| compound | symmetry | case | method | remark | result | observed |
|---|---|---|---|---|---|---|
| HfZrSnS6 (hafnium zirconium tin sulfide) | Cm | (001) in-plane biaxial strain of +1% | GW (G₀W₀@r2SCAN) | - | calculated smallest direct gap 2.145 eV | - |
| B2NP | P-4m2 | - | AM05 | without LO-TO splitting | highest zone-center phonon frequency 924 cm⁻¹ | - |
| Ta-Pb compound Ta2Pb | Cmcm | - | DFT-r2SCAN | - | density 16.05 g/cm³; mean distance to the nearest neighbour 2.895 Å; lattice constant a 3.625 Å; lattice constant b 13.71 Å; lattice constant c 4.739 Å; mean distance from the Ta site to its first shell of neighbours 3.079 Å | - |
| La-Ag-Zn compound La2AgZn3 | Cm | - | DFT-PBEsol | - | lowest optical phonon at the zone centre (negative if imaginary) 59.28 cm⁻¹; electron-phonon coupling constant λ 0.869; electrons' mean free path at 300 K 2.145 nm | - |
| Sc2NbVSi2 (scandium niobium vanadium silicide) | P-4m2 | - | PBEsol+SOC | - | density of states within about 0.4 eV of the Fermi level 0.823 states/eV per atom; largest orbital moment on one atom, in size 0.001 μB | - |
| Ca2CuO3 (dicalcium cuprate) | Immm | (100) in-plane biaxial strain of +2% | optB88-vdW | - | density of states within about 0.2 eV of the Fermi level 0.125 states/eV per atom | - |
| YSc2In2N5 (yttrium scandium indium nitride) | R-3m | (0001) in-plane biaxial strain of -2.25% | DFT-PBEsol | - | calculated band gap 1.07 eV | - |
| RbLiGeF6 | P312 | - | SCAN+rVV10 | doubtful | hole mass (harmonic mean over directions) 7.200 m_e | - |
| TeSbBr | P3m1 | - | DFT (LDA) | - | calculated smallest direct gap 0.507 eV | - |
| HfTi2N2 (hafnium titanium nitride) | Immm | - | r2SCAN+rVV10 | - | formation energy -1.78 eV per atom | - |
| MgCd3S3Se | P3m1 | - | DFT (LDA) | - | lowest optical phonon at the zone centre (negative if imaginary) 31.53 cm⁻¹ | - |
| Ca2AgO6I | R3 | - | MACE-MPA-0+D3(BJ) (machine-learned potential) | - | shear modulus (Hill average) 23.31 GPa; Young's modulus (Hill average) 62.34 GPa; elastic constant C11 149.1 GPa; elastic constant C12 94.73 GPa; elastic constant C13 43.27 GPa; elastic constant C33 48.99 GPa | - |
| VP (vanadium monophosphide) | Cmcm | - | DFT-PBEsol | - | lowest optical phonon at the zone centre (negative if imaginary) 182.3 cm⁻¹ | - |
| LuAlCl6 | C2 | - | optB88-vdW | - | formation energy -2.18 eV per atom | - |
| CaWO4 | I41/a | +0.75% shear strain between [001] and [110] | DFT-PBEsol | - | calculated smallest direct gap 4.094 eV | - |
| TiNbTaC3 (titanium niobium tantalum carbide) | Imm2 | - | mBEEF | doubtful: it includes the strain energy of another functional's geometry | formation energy -0.75 eV per atom | - |
| H (hydrogen) | P63/mmc | 1 GPa | HSE06+D3 | - | density 0.197 g/cm³; mean distance to the nearest neighbour 0.743 Å; shortest distance from H to its first shell of neighbours 0.743 Å; longest distance from H to its first shell of neighbours 0.743 Å | H2 (solid, P63/mmc) at ambient pressure: density = 0.0871 g/cm³ (solid at melting point) |
| WMoGe2Si2 | Amm2 | - | DFT-PBEsol | - | formation energy -0.31 eV per atom | - |
| HfTiZn2 | P4mm | - | DFT-PBEsol | - | density of states within about 0.2 eV of the Fermi level 0.739 states/eV per atom; mean Fermi velocity 3.176 10⁵ m/s; shear modulus (Hill average) 56.43 GPa; Young's modulus (Hill average) 145.1 GPa; elastic constant C11 178.5 GPa; elastic constant C12 60.31 GPa | - |
| SnHgSeTe | P63mc | - | r2SCAN+rVV10 | - | density 6.636 g/cm³; mean distance to the nearest neighbour 2.751 Å; lattice constant a 4.256 Å; lattice constant c 16.77 Å; mean distance from the Hg site to its 3 nearest neighbours 2.613 Å | - |
| Ti-Pt-Al compound Ti6PtAl2 | P-62m | - | DFT-PBEsol | - | volume 16.4 Å³ per atom | - |
| Hg-Hf-Ti compound HgHf2Ti | P4/mmm | - | DFT-r2SCAN | - | formation energy -0.07 eV per atom | - |
| Ti-Ru compound Ti5Ru | Cmmm | +3% uniaxial strain parallel to [100] | DFT-HSE06 | - | volume 16.4 Å³ per atom | - |
| Sc2HfO2 | Immm | - | DFT-HSE06 | - | lowest optical phonon at the zone centre (negative if imaginary) 84.09 cm⁻¹ | - |
| Mo3Co | Pm-3n | - | SevenNet-0 (machine-learned potential) | - | volume 14.8 Å³ per atom | - |
| Ca-Rh-Pd-Ga compound Ca2RhPdGa | Imm2 | - | DFT-r2SCAN | - | lowest optical phonon at the zone centre (negative if imaginary) 106.9 cm⁻¹ | - |
| Hf-Pd-Au compound HfPd2Au | I4/mmm | - | PET-OMat-S (machine-learned potential) | - | formation energy -0.76 eV per atom | - |
| Sc-Cu-Pt-Sn compound ScCuPtSn | F-43m | - | DFT-HSE06 | - | formation energy -0.83 eV per atom | - |
| W-Ni-In compound WNi6In | P4/mmm | - | DFT-r2SCAN | - | resistivity at 300 K 49.1 μΩ cm | - |
| V3PdN (vanadium palladium nitride) | Pm-3m | - | DFT-r2SCAN | without LO-TO splitting | highest zone-center phonon frequency 717 cm⁻¹ | - |
| ScTaAl4 | F-43m | - | DFT-PBEsol | - | Poisson's ratio (Hill average) 0.186; longitudinal speed of sound in a polycrystal 6.723 km/s; transverse speed of sound in a polycrystal 4.175 km/s; elastic Debye temperature 539.4 K | - |
| SiP (silicon monophosphide) | P-3m1 | (0001) in-plane biaxial strain of +0.5% | r2SCAN+D3(BJ) | - | lowest optical phonon at the zone centre (negative if imaginary) 115.4 cm⁻¹; mean lattice thermal conductivity at 300 K 78.27 W/(m K); lattice thermal conductivity across the c axis at 300 K 114.8 W/(m K); lattice thermal conductivity along the c axis at 300 K 5.240 W/(m K); mean lattice thermal conductivity at 300 K with a single isotope of each element 80.27 W/(m K) | - |